When Ge substituting for Al in rhombohedral lanthanum aluminate in R-3c (using elemental reference phases for the atomic chemical potentials) is calculated with r²SCAN with HSE06 band edges (remark: not checked against measurements), the formation energy with Fermi level in mid gap is 3.99 eV and the most stable charge with Fermi level in mid gap is 1 e.
We ran HSE on interstitial O in MgZn3Se4 in P-43m (an ordered alloy, with the pure elements as reservoirs) (remark: a lower state may be missing; not checked against measurements) and found that its formation energy with Fermi level in mid gap is -0.16 eV, its most stable charge with Fermi level in mid gap is 0.00 e, its formation energy with Fermi level at valence band top (charge +1) is -0.29 eV, its formation energy with Fermi level at valence band top (charge 0) is -0.16 eV and its formation energy with Fermi level at valence band top (charge -2) is 3.57 eV.
When Cd substituting for Mg in MgZnO2 in Pmc21 (atomically ordered alloy, each species in equilibrium with its pure elemental phase) is calculated with HSE (remark: not checked against measurements), the formation energy with Fermi level in mid gap is 3.64 eV, the most stable charge with Fermi level in mid gap is 0.00 e and the formation energy with Fermi level at valence band top (charge 0) is 3.64 eV.
When C on Mg's site in rutile MgF2 in P42/mnm (with the pure elements as reservoirs) is calculated with HSE (remark: not checked against measurements), the formation energy with Fermi level in mid gap is 12.68 eV, the most stable charge with Fermi level in mid gap is 1 e, the formation energy with Fermi level at valence band top (charge +2) is 3.48 eV, the formation energy with Fermi level at valence band top (charge +1) is 7.95 eV, the formation energy with Fermi level at valence band top (charge 0) is 12.85 eV and the formation energy with Fermi level at valence band top (charge -1) is 18.68 eV.
We ran HSE on Br on O's site in ferroelectric LiNbO3 in R3c (with the pure elements as reservoirs) (remark: a lower state may be missing; not checked against measurements) and found that its formation energy with Fermi level in mid gap is 3.25 eV, its most stable charge with Fermi level in mid gap is 1 e, its formation energy with Fermi level at valence band top (charge +5) is -6.30 eV, its formation energy with Fermi level at valence band top (charge +1) is 0.68 eV, its formation energy with Fermi level at valence band top (charge 0) is 5.22 eV and its formation energy with Fermi level at valence band top (charge -1) is 9.96 eV.
When an As interstitial defect in rhombohedral bismuth selenide (using elemental reference phases for the atomic chemical potentials) is calculated with r²SCAN+rVV10 with HSE06 band edges (remark: a lower state may be missing; not checked against measurements), the formation energy with Fermi level in mid gap is 1.28 eV and the most stable charge with Fermi level in mid gap is 3 e.
We ran HSE on O on Se's site in Ge4Se3S in P-1 (an ordered alloy, on the 2i site with 3 Ge neighbours at a mean 2.56 Å, with the pure elements as reservoirs) (remark: not checked against measurements) and found that its formation energy with Fermi level in mid gap is -1.15 eV, its most stable charge with Fermi level in mid gap is 0.00 e, its formation energy with Fermi level at valence band top (charge 0) is -1.15 eV and its formation energy with Fermi level at valence band top (charge -2) is 1.68 eV.